| Crystal | Symmetry | System | Theory | Remark | Result |
|---|---|---|---|---|---|
| intermetallic PtIn$_5$(100) | I4/mcm | film 10.5 angstroms in thickness | HSE | doubtful: it includes the strain energy of another functional's geometry | surface energy 0.6 J/m2 |
| intermetallic Sr$_4$IrPd | C2/c | - | GGA-PBEsol | - | theoretical E$_g$ 0.0 eV |
| Al$_4$Ba$_2$Si$_3$Ge | P$\bar{4}$m2 | neutral vacancy on the Al sublattice (VAl) (site 1 of 3), 30-atom supercell, referenced to the pure elements | MS0 | doubtful: it includes the strain energy of another functional's geometry | formation energy E$_f$ -0.3 eV |
| In5AlN4As2 | P3m1 | Pb substituting for In (site 1 of 5), 1 in 15 | GGA-PBEsol | - | energy of substitution 0.7 eV |
| intermetallic PtAg$_3$Zn$_4$(110) | P4/mmm | film 6.1 angstroms in thickness | GGA-PBEsol | - | work function 4.6 eV |
| VMo3 | - | (010) film, about 9 Å thick ({110} on the underlying cubic axes), with Ta for the outermost V | HSE | - | work function 4.8 eV |
| calcium yttrium nickel arsenide CaYNi$_2$As$_2$ | P$\bar{3}$m1 | - | PET-OMat-S (machine-learned potential) | - | arithmetic mean of the Voigt and Reuss shear moduli 41.52 GPa; aggregate Young's modulus Y (VRH) 107.2 GPa; stiffness matrix element C11 171.8 GPa; stiffness matrix element C12 91.24 GPa; stiffness matrix element C13 41.64 GPa; stiffness matrix element C33 113.2 GPa |
| PbCdSTe | R3m | - | PET-OMat-S (machine-learned potential) | - | formation energy -0.4 eV per atom |
| Pt3Zn2 | - | (0001) film, about 11 Å thick ({111} on the underlying cubic axes), with Rh for the outermost Pt | r²SCAN | - | work function 5.1 eV |
| ZrPdGe | Cmc21 | - | r²SCAN | - | lattice constant a 4.290 angstrom; lattice parameter b 7.427 angstrom; lattice parameter c 6.689 angstrom; volumetric mass density 8.424 g/cc; average nearest-neighbor distance ⟨d$_{NN}$⟩ 2.625 angstrom; mean interatomic distance between zirconium and its 14 nearest neighbouring atoms 3.052 angstrom |
| potassium tantalum bismuth oxide K$_3$Ta$_2$BiO$_9$ | P$\bar{3}$m1 | W replacing Ta (WTa), on 1 of 4 sublattice sites | r²SCAN | - | total magnetic moment per cell 1 Bohr magnetons; maximum spin magnetic moment on a single atom 0.219 Bohr magnetons |
| YAgSe2 | P212121 | - | HSE03 | - | theoretical lowest direct bandgap 1.925 eV |
| barium bismuth iodide Ba$_4$BiI$_5$ | Immm | - | GGA-PBEsol | - | minimum optical phonon frequency ω$_{min}$ at the Γ point (imaginary modes negative) 14.55 1/cm |
| intermetallic Pd$_2$Ni$_2$Zn$_3$(10$\bar{1}$1) | R$\bar{3}$m | film 10.5 angstroms in thickness | GGA-PBEsol | - | electronic DOS in a window of about ±0.2 eV centered on the Fermi energy 0.510 states/eV per atom |
| OsSbTe(001) | P2$_1$/c | film 9.2 angstroms in thickness | HSE | - | theoretical E$_g$ 0.0 eV |
| intermetallic BaPd$_5$Ga$_2$(010) | Immm | film 10.6 angstroms in thickness | HSE | doubtful | electronic DOS in a window of about ±0.2 eV centered on the Fermi energy 0.273 states/eV per atom |
| magnesium aluminum selenide MgAl$_2$Se$_4$ | R$\bar{3}$m | free-standing 2D crystal, 1 layer thick | DFT-LDA | - | theoretical E$_g$ 1.3 eV |
| RbK2Cl3 | Immm | (010) surface, 12.7 Å film | PBE0@PBE | - | theoretical lowest direct bandgap 6.872 eV |
| intermetallic Ti$_5$TaIn$_4$ | P4/mmm | - | GGA-PBEsol | - | atomic volume 18 Å³ per atom |
| intermetallic SrAu$_2$Ag$_2$ | I4/mmm | Pd replacing Ag (PdAg), on 1 of 10 sublattice sites | PET-MAD-S 1.6 (machine-learned potential) | - | energy of substitution -0.2 eV |
| Nb2CrPt9 | P4/mmm | neutral Cr-on-Pt antisite (site 2 of 4), 24-atom cell | MS0 | - | electronic DOS in a window of about ±0.4 eV centered on the Fermi energy 0.591 states/eV per atom; DOS spin polarization near E$_F$ 9.11 %; total magnetic moment per cell 11.49 Bohr magnetons; maximum spin magnetic moment on a single atom 3.500 Bohr magnetons |
| Pb$_3$SrNaB$_3$N$_6$ | R$\bar{3}$m | - | r²SCAN | - | atomic volume 15 Å³ per atom |
| LaRh2P2 | I4/mmm | (100) surface, 6.2 Å film | GGA-PBEsol | - | surface energy 1.6 J/m2 |
| Ti$_3$TeSe$_2$ | C2/m | - | r²SCAN+D3(BJ) | - | volumetric mass density 5.990 g/cc; average nearest-neighbor distance ⟨d$_{NN}$⟩ 2.612 angstrom; lattice constant a 14.59 angstrom; lattice parameter b 4.855 angstrom; lattice parameter c 6.719 angstrom; cell angle beta (conventional cell) 90.66 deg |
| L12 Rh$_3$Ti | - | Au replacing Rh (AuRh), on 1 of 24 sublattice sites | mBEEF | doubtful: it includes the strain energy of another functional's geometry | energy of substitution 0.1 eV |
| Ti3Ta4SiC4 | P3m1 | neutral Si-on-C antisite (site 2 of 4), 48-atom cell, from the pure elements | GGA-PBEsol | - | formation energy E$_f$ 3.9 eV |
| cubic Laves phase Cr$_2$Ta | - | Ru replacing Cr (RuCr), on 1 of 16 sublattice sites | HSE | - | electronic DOS in a window of about ±0.4 eV centered on the Fermi energy 0.701 states/eV per atom |
| barium tungsten aluminum oxide Ba$_2$WAlO$_6$ | I4/mmm | neutral vacancy on the O sublattice (VO), supercell size: 30 atoms | r²SCAN | - | average outward displacement of the defect's nearest neighbors 0.052 angstrom; maximum atomic displacement in the host lattice 0.110 angstrom |
| In$_2$Cs$_2$As$_2$S | - | (110)-oriented film, about 12 Å thick, orientation given in the ordered crystal's axes, with thallium in place of the outermost cesium | HSE | - | CBM depth below vacuum 3.2 eV |
| intermetallic MgNbCo$_2$(110) | Fm$\bar{3}$m | film 4.2 angstroms in thickness | HSE | doubtful: it includes the strain energy of another functional's geometry | surface energy 1.8 J/m2 |
| ScPd7Ge2 | I4/mmm | - | HSE | - | theoretical E$_g$ 0.0 eV |
| calcium platinum silicide CaPt$_3$Si | I4mm | (100) surface plane, film 6.0 angstroms in thickness | N12 | - | work function 3.8 eV |